DFT results

When an inhibitor layer of benzenethiol (bound by PhSH → C6H5S* + ½ H2) on bare (110) face of molybdenum (1.54 nm² surface unit cell) is calculated with rev-vdW-DF2//r2SCAN+rVV10 (remark: r2SCAN+rVV10 missed its lab check on layers' densities and losses), the reaction energy per added molecule from 0 to 0.7 per nm² is -4.62 eV.
When an inhibitor layer of butanethiol (bound by BuSH + OH* → C4H9S* + H2O) on OH-terminated monoclinic HfO₂(1̄11) (2.3 terminal and 2.3 bridging OH nm⁻²) (1.31 nm² surface unit cell) is calculated with HSE06-D3(BJ)//r2SCAN+rVV10 (remark: r2SCAN+rVV10 missed its lab check on layers' densities and losses), the reaction energy per added molecule from 0 to 0.8 per nm² is -0.62 eV.
We ran RPBE//r2SCAN+rVV10 on an inhibitor layer of 1-hexene (bound by BuCHCH2 → C6H11* + ½ H2) on bare TiN(100) (1.78 nm² cell) (remark: r2SCAN+rVV10 missed its lab check on layers' densities and losses; this layer may not form) and found that its reaction energy per added molecule from 0 to 0.6 per nm² is 0.84 eV.
When an inhibitor layer of CF3C2H4SH (bound by CF3C2H4SH → C3H4SF3* + ½ H2) on bare (111) face of copper (1.48 nm² surface unit cell) is calculated with RPBE//r2SCAN+rVV10 (remark: r2SCAN+rVV10 missed its lab check on layers' densities and losses), the reaction energy per added molecule from 0 to 0.7 per nm² is -0.10 eV.